Relaxed structures from a DFT study of interstitial P in Al8SbAs7 (F-43m)

They can include metastable forms and reference structures, such as a clean host or a free molecule. Learned potentials proposed many of the starting structures, and made any amorphous part.

A periodic cell (Al32As28PSb4, charge +2, net moment 1 μB), relaxed in DD-RSH-CAM:
65
Lattice="0 11.485 0 -11.485 0 0 0 0 11.485" pbc="T T T"
As -2.853 2.836 0.013
As -2.882 8.668 0.014
Al -4.306 1.381 1.4
Al -1.415 4.304 1.388
Al -10.019 7.168 1.411
Al -7.16 10.034 1.409
Al -9.953 1.456 1.464
Al -7.258 4.238 1.464
Al -4.266 7.266 1.467
Al -1.48 9.996 1.497
As -5.789 2.81 2.773
As -11.466 2.854 2.8
As -2.871 5.732 2.792
As -11.445 8.608 2.834
As -8.61 5.742 2.87
As -5.752 8.609 2.876
As -8.599 11.443 2.854
As -2.871 11.465 2.86
Al -4.426 4.306 4.131
Al -7.215 1.442 4.218
Al -1.338 1.357 4.193
Al -9.917 4.125 4.173
Al -1.494 7.257 4.164
Al -4.224 9.954 4.243
Al -7.169 7.157 4.305
Al -10.04 10.032 4.291
As -2.943 2.761 5.499
As -8.563 2.832 5.727
Sb -11.403 5.687 5.666
As -5.731 5.714 5.708
As -8.634 8.574 5.725
As -2.827 8.579 5.736
As -11.463 11.469 5.718
Sb -5.695 11.479 5.723
P -2.386 4.974 5.871
Al -9.994 1.384 7.117
Al -7.162 4.306 7.142
Al -4.283 7.142 7.129
Al -1.423 10.059 7.146
Al -7.217 9.971 7.219
Al -4.254 1.507 7.271
Al -9.986 7.28 7.333
Al -1.207 4.488 7.836
As -5.746 2.89 8.606
As -8.602 5.716 8.591
As -5.707 8.59 8.565
As -0.025 8.642 8.629
As -8.586 11.474 8.591
As -2.85 11.483 8.587
As -11.342 2.761 8.715
As -2.932 5.87 8.84
Al -7.216 7.238 9.949
Al -7.15 1.405 10.033
Al -1.499 1.443 10.021
Al -9.954 9.987 9.983
Al -4.314 10.047 10.011
Al -4.276 4.192 10.061
Al -9.974 4.303 10.1
Al -1.383 7.264 10.174
As -8.576 2.835 11.465
As -11.445 5.735 11.479
Sb -5.758 5.757 11.482
As -8.585 8.595 11.463
Sb -11.456 11.454 11.478
As -5.731 11.455 11.453

A periodic cell (Al32As28PSb4, charge +1), relaxed in DD-RSH-CAM:
65
Lattice="0 11.485 0 -11.485 0 0 0 0 11.485" pbc="T T T"
As -2.851 2.857 0.003
As -11.431 5.752 0.003
As -2.897 8.718 0.051
Al -4.318 1.411 1.394
Al -9.94 1.455 1.446
Al -1.411 4.319 1.39
Al -10.014 7.183 1.426
Al -7.152 10.038 1.405
Al -7.284 4.25 1.465
Al -4.266 7.252 1.458
Al -1.482 10.012 1.511
As -5.806 2.844 2.762
As -11.446 2.853 2.786
As -2.867 5.743 2.787
As -11.456 8.616 2.839
As -2.892 11.461 2.84
As -8.623 5.745 2.884
As -5.758 8.596 2.87
As -8.598 11.441 2.852
Al -1.317 1.313 4.14
Al -4.385 4.3 4.127
Al -7.213 1.455 4.205
Al -9.941 4.15 4.199
Al -1.494 7.244 4.172
Al -4.237 9.949 4.239
Al -7.171 7.149 4.318
Al -10.032 10.02 4.295
As -3.002 2.622 5.328
As -8.561 2.843 5.723
As -5.708 5.711 5.702
Sb -0.018 5.655 5.655
As -8.666 8.535 5.742
As -2.827 8.587 5.728
Sb -5.738 11.449 5.718
As -11.451 11.468 5.715
P -2.379 4.696 6.034
Al -10.003 1.41 7.118
Al -7.142 4.309 7.135
Al -4.23 7.109 7.134
Al -1.414 10.052 7.146
Al -4.224 1.48 7.196
Al -7.244 9.943 7.218
Al -10.042 7.199 7.316
Al -1.277 4.54 7.978
As -5.694 8.585 8.548
As -8.577 0.01 8.582
As -2.841 0.005 8.576
As -5.678 2.903 8.567
As -8.591 5.711 8.592
As -0.006 8.643 8.631
As -11.343 2.792 8.722
As -2.897 6.006 8.954
Al -7.208 7.246 9.943
Al -7.116 1.435 10.002
Al -1.491 1.458 10.015
Al -4.25 4.25 10.049
Al -9.945 10.004 9.974
Al -4.31 10.058 10
Al -9.969 4.309 10.102
Al -1.368 7.343 10.246
As -8.563 2.838 11.449
As -5.73 11.47 11.441
Sb -5.78 5.748 11.483
As -8.582 8.605 11.458
Sb -11.463 11.455 11.474

A periodic cell (Al32As28PSb4, charge -1), relaxed in DD-RSH-CAM:
65
Lattice="0 11.485 0 -11.485 0 0 0 0 11.485" pbc="T T T"
Sb -11.469 0.027 0.002
As -8.612 8.652 0.031
Sb -5.744 5.73 0.059
Al -4.054 1.247 1.201
Al -1.4 4.346 1.445
Al -10.087 7.226 1.442
Al -9.976 1.519 1.504
Al -4.257 7.27 1.505
Al -1.462 9.992 1.486
Al -7.186 10.125 1.468
Al -7.217 4.243 1.595
As -6.085 2.032 2.031
As -8.673 0.012 2.944
As -11.475 2.91 2.881
As -8.67 5.815 2.851
As -2.829 5.799 2.87
As -5.756 8.65 2.88
As -0.011 8.635 2.881
As -2.793 11.476 2.886
P -6.129 3.692 3.68
Al -7.224 1.615 4.23
Al -4.259 10.034 4.245
Al -1.403 1.472 4.319
Al -9.986 4.294 4.275
Al -7.19 7.192 4.314
Al -1.488 7.283 4.27
Al -10.098 10.068 4.32
Al -4.181 4.518 4.481
Sb -5.737 0.085 5.707
As -8.622 8.657 5.74
As -0.012 0.026 5.764
As -8.685 2.871 5.8
As -2.838 2.901 5.765
Sb 0.001 5.79 5.764
As -2.882 8.657 5.758
As -5.75 5.875 5.852
Al -10.09 1.461 7.207
Al -4.256 1.534 7.247
Al -7.196 4.333 7.17
Al -4.319 7.26 7.237
Al -7.241 10.065 7.214
Al -1.437 10.084 7.179
Al -1.491 4.293 7.255
Al -9.978 7.276 7.255
As -2.871 0.022 8.612
As -8.612 0.058 8.629
As -5.756 2.907 8.626
As -0.009 2.914 8.609
As -8.622 5.765 8.636
As -2.88 5.79 8.63
As -5.784 8.642 8.615
As -0.005 8.651 8.623
Al -1.455 1.51 9.964
Al -4.258 4.278 10.005
Al -7.241 7.239 10.041
Al -9.973 10.019 9.997
Al -4.306 10.01 9.991
Al -7.178 1.485 10.103
Al -10.093 4.338 10.053
Al -1.435 7.204 10.06
As -2.782 2.923 11.435
As -5.728 11.397 11.375
As -8.657 2.958 11.484
As -0.009 5.791 11.483
As -2.871 8.635 11.478

A periodic cell (Al32As28PSb4, net moment 1 μB), relaxed in DD-RSH-CAM:
65
Lattice="0 11.485 0 -11.485 0 0 0 0 11.485" pbc="T T T"
Sb -11.472 0.029 0.007
As -0.018 5.79 0.011
As -2.866 8.629 -0.001
As -8.614 8.657 0.026
Sb -5.757 5.731 0.067
Al -4.004 1.151 1.19
Al -10.094 7.241 1.435
Al -7.157 10.103 1.433
Al -9.988 1.542 1.491
Al -1.417 4.344 1.455
Al -4.258 7.268 1.506
Al -1.451 9.981 1.489
Al -7.325 4.313 1.58
As -6.059 2.042 1.951
As -8.617 0.05 2.893
As -11.477 2.918 2.885
As -2.851 5.792 2.883
As -8.697 5.859 2.888
As -11.472 8.652 2.894
As -5.753 8.652 2.879
As -2.775 11.449 2.913
P -6.127 3.601 3.578
Al -1.397 1.478 4.322
Al -7.3 1.605 4.331
Al -10.013 4.316 4.282
Al -7.189 7.223 4.326
Al -1.491 7.293 4.271
Al -4.26 10.021 4.256
Al -10.055 10.097 4.323
Al -4.194 4.493 4.5
Sb -5.733 0.081 5.719
As -11.477 0.04 5.758
As -8.7 2.93 5.838
As -2.841 2.892 5.772
Sb -0.017 5.803 5.779
As -5.755 5.864 5.834
As -8.615 8.673 5.75
As -2.881 8.659 5.767
Al -10.086 1.459 7.226
Al -7.189 4.364 7.207
Al -4.31 7.241 7.227
Al -7.232 10.062 7.232
Al -1.422 10.088 7.172
Al -4.251 1.53 7.26
Al -1.5 4.295 7.266
Al -9.984 7.289 7.255
As -2.857 0.02 8.607
As -8.607 0.059 8.636
As -5.754 2.909 8.628
As -0.009 2.919 8.618
As -8.629 5.785 8.644
As -2.887 5.782 8.644
As -5.771 8.624 8.606
As -0.007 8.656 8.627
Al -1.46 1.513 9.971
Al -4.267 4.273 10.017
Al -7.238 7.248 10.04
Al -9.978 10.024 9.997
Al -4.279 9.988 9.967
Al -7.17 1.482 10.091
Al -10.099 4.357 10.054
Al -1.433 7.203 10.061
As -5.706 11.378 11.34
As -2.804 2.911 11.453
As -8.659 2.957 11.47

A periodic cell (Al32As28PSb4, charge -3), relaxed in DD-RSH-CAM with forces of up to 0.14 eV/Å left:
65
Lattice="0 11.485 0 -11.485 0 0 0 0 11.485" pbc="T T T"
As -11.396 5.72 0.032
Sb -11.468 -0.001 0.066
As -5.671 0 0.089
As -8.548 2.792 0.126
As -2.826 2.86 0.074
As -2.851 8.553 0.073
As -8.586 8.742 0.187
P -5.504 5.588 0.276
Al -4.242 1.433 1.528
Al -7.042 4.283 1.46
Al -1.358 4.285 1.486
Al -9.967 7.142 1.477
Al -4.274 7.106 1.494
Al -9.94 1.444 1.596
Al -1.453 9.937 1.561
Al -7.102 10.078 1.552
As -5.687 2.853 2.949
As -8.523 5.689 2.889
As -2.853 5.696 2.896
As -11.438 8.559 2.924
As -5.694 8.551 2.911
As -2.813 11.46 2.948
As -11.421 2.863 2.957
As -8.569 11.446 2.967
Al -7.205 1.467 4.295
Al -1.498 7.173 4.277
Al -4.207 9.938 4.306
Al -1.383 1.428 4.386
Al -9.964 4.277 4.377
Al -4.26 4.28 4.393
Al -7.134 7.123 4.358
Al -10.04 10.024 4.352
As -8.545 8.637 5.703
As -8.529 2.834 5.784
As -2.807 2.863 5.828
As -5.706 5.715 5.835
Sb -11.397 5.909 5.846
As -2.846 8.565 5.808
As -11.438 11.471 5.816
Sb -5.692 11.47 5.782
Al -10.02 1.469 7.244
Al -1.42 10.027 7.216
Al -4.177 1.443 7.315
Al -7.134 4.309 7.341
Al -1.388 4.275 7.284
Al -4.281 7.142 7.283
Al -7.21 9.975 7.292
Al -9.578 7.602 7.663
As -9.376 5.218 7.821
As -5.565 8.745 8.646
As -8.584 0.014 8.671
As -11.475 2.829 8.729
As -5.643 2.809 8.712
As -2.87 5.687 8.721
As -0.05 8.644 8.694
As -2.803 11.448 8.675
Al -7.726 7.986 9.512
Sb -7.343 5.495 9.881
Al -9.956 9.972 10.041
Al -7.131 1.406 10.127
Al -1.482 1.475 10.052
Al -9.881 4.311 10.085
Al -1.405 7.13 10.111
Al -4.216 10.073 10.148
Al -4.316 4.301 10.214

A periodic cell (Al32As28PSb4, charge -2, net moment 1 μB), relaxed in DD-RSH-CAM:
65
Lattice="0 11.485 0 -11.485 0 0 0 0 11.485" pbc="T T T"
As -11.397 5.729 0.03
As -5.669 0.004 0.092
As -8.576 2.802 0.084
As -2.817 2.854 0.089
As -2.868 8.531 0.068
Sb -11.475 11.455 0.08
P -5.561 5.507 0.207
As -8.609 8.785 0.23
Al -4.236 1.417 1.533
Al -7.07 4.227 1.47
Al -1.36 4.3 1.488
Al -9.964 7.13 1.483
Al -4.314 7.068 1.452
Al -9.942 1.434 1.566
Al -1.462 9.908 1.561
Al -7.094 10.104 1.576
As -11.44 2.834 2.923
As -8.515 5.675 2.885
As -2.834 5.72 2.922
As -5.697 8.53 2.891
As -11.421 8.56 2.935
As -2.816 11.428 2.947
As -5.674 2.847 2.953
As -8.563 11.481 2.974
Al -7.177 1.466 4.318
Al -9.922 4.182 4.313
Al -1.432 7.197 4.332
Al -4.206 9.906 4.299
Al -10.028 10.048 4.35
Al -1.395 1.411 4.375
Al -4.266 4.293 4.398
Al -7.137 7.123 4.361
As -8.558 8.639 5.697
As -8.514 2.82 5.811
As -2.841 2.831 5.813
Sb -11.399 5.687 5.84
As -5.72 5.722 5.841
As -2.827 8.563 5.823
Sb -5.678 11.446 5.772
As -11.444 11.471 5.804
Al -10.019 1.441 7.241
Al -1.422 10.057 7.222
Al -4.207 1.431 7.313
Al -1.448 4.18 7.325
Al -7.199 4.367 7.34
Al -4.273 7.128 7.281
Al -7.203 9.985 7.274
As -9.479 5.399 7.753
Al -9.44 7.787 7.807
As -5.518 8.785 8.623
As -8.575 0.009 8.671
As -11.446 2.812 8.737
As -5.689 2.818 8.674
As -2.872 5.673 8.728
As -0.063 8.653 8.682
As -2.796 11.483 8.684
Al -7.619 8.1 9.617
Sb -7.38 5.589 9.854
Al -9.896 4.361 10.041
Al -9.969 9.985 10.04
Al -7.129 1.407 10.126
Al -1.457 1.473 10.077
Al -1.4 7.129 10.108
Al -4.3 4.237 10.181
Al -4.191 10.099 10.156

A periodic cell (Al32As28PSb4, net moment 1 μB), relaxed in HSE06:
65
Lattice="0 11.485 0 -11.485 0 0 0 0 11.485" pbc="T T T"
As -8.644 2.901 0.008
Sb -5.806 5.783 0.019
As -0.033 5.767 0.017
As -8.65 8.632 0.006
Al -4.348 1.452 1.397
Al -1.479 4.322 1.413
Al -10.084 7.179 1.432
Al -1.509 9.959 1.448
Al -7.196 10.066 1.421
Al -9.994 1.491 1.461
Al -7.288 4.272 1.502
Al -4.294 7.268 1.495
As -11.481 2.888 2.806
As -5.791 2.873 2.845
As -2.935 11.422 2.765
As -8.67 5.759 2.89
As -2.904 5.768 2.852
As -5.789 8.638 2.878
As -0.023 8.604 2.866
As -8.628 11.483 2.855
Al -1.224 1.127 4.001
Al -4.518 4.47 4.202
Al -7.28 1.506 4.25
Al -10.043 4.249 4.268
Al -7.248 7.218 4.308
Al -1.53 7.246 4.26
Al -9.988 9.962 4.275
Al -4.28 10.004 4.258
Sb -5.744 0.057 5.736
As -11.36 11.35 5.701
As -8.647 2.887 5.752
Sb -0.091 5.709 5.756
As -5.856 5.843 5.755
As -8.63 8.598 5.768
As -2.903 8.635 5.752
As -1.985 1.97 6.073
P -3.567 3.571 6.123
Al -10.12 1.458 7.16
Al -7.23 4.341 7.187
Al -10.065 7.222 7.234
Al -4.354 7.206 7.188
Al -7.261 10.039 7.23
Al -1.457 10.079 7.16
Al -4.35 1.567 7.305
Al -1.61 4.312 7.338
As -8.663 0.042 8.603
As -2.925 0.01 8.632
As -8.669 5.759 8.627
As -5.78 8.65 8.615
As -0.044 8.632 8.613
As -5.856 2.907 8.696
As -0.021 2.93 8.651
As -2.918 5.848 8.704
Al -1.518 1.511 9.99
Al -4.309 4.297 10.016
Al -7.284 7.262 9.982
Al -10.019 10.001 9.975
Al -7.252 1.438 10.083
Al -10.085 4.33 10.091
Al -1.457 7.222 10.095
Al -4.352 10.062 10.065
As -5.784 0.018 11.474
Sb -0.024 0.006 11.471
As -2.91 2.895 11.474
As -2.913 8.623 11.477

A periodic cell (Al32As28PSb4, charge +1), relaxed in DD-RSH-CAM:
65
Lattice="0 11.485 0 -11.485 0 0 0 0 11.485" pbc="T T T"
As -8.585 8.587 0.003
Al -4.181 1.341 1.331
Al -1.412 4.312 1.395
Al -10.021 7.132 1.428
Al -7.117 10.015 1.399
Al -9.995 1.487 1.467
Al -7.252 4.22 1.494
Al -4.212 7.201 1.451
Al -1.45 9.942 1.457
As -5.43 2.98 2.668
As -0.019 2.847 2.83
As -2.78 5.787 2.839
As -11.452 8.577 2.846
As -5.73 8.56 2.826
As -8.67 11.385 2.819
As -2.795 11.461 2.836
As -8.605 5.701 2.898
Al -4.16 9.9 4.12
Al -10.108 4.276 4.227
Al -1.392 1.408 4.314
Al -4.149 4.371 4.306
Al -7.151 7.149 4.3
Al -1.469 7.266 4.251
Al -10.093 9.989 4.311
Al -7.914 1.382 4.515
P -5.894 2.286 4.825
As -2.762 2.877 5.745
As -5.724 5.712 5.701
As -8.592 8.607 5.704
As -2.879 8.597 5.742
Sb -5.528 11.425 5.702
As -0.013 11.434 5.748
Sb -0.013 5.794 5.763
As -8.998 2.941 5.95
Al -7.162 4.232 7.09
Al -9.939 7.22 7.243
Al -4.331 7.155 7.151
Al -7.287 10.05 7.182
Al -1.43 10.008 7.181
Al -10.24 1.377 7.32
Al -4.118 1.491 7.265
Al -1.45 4.263 7.271
As -5.74 8.656 8.543
As -8.631 0.013 8.615
As -5.733 2.821 8.552
As -8.548 5.708 8.582
As -2.881 5.754 8.602
As -11.463 8.584 8.601
As -0.04 2.892 8.723
As -2.805 11.455 8.651
Al -4.258 4.221 9.942
Al -7.149 1.418 10.033
Al -1.482 1.471 10.047
Al -7.21 7.231 9.961
Al -1.415 7.152 10.038
Al -9.969 9.947 9.986
Al -4.297 10.032 10.024
Al -10.004 4.316 10.052
As -2.857 8.598 11.444
As -8.587 2.843 11.468
As -2.857 2.885 11.453
As -11.451 5.734 11.463
Sb -5.727 5.704 11.47
Sb -11.447 11.449 11.474
As -5.719 11.464 11.455
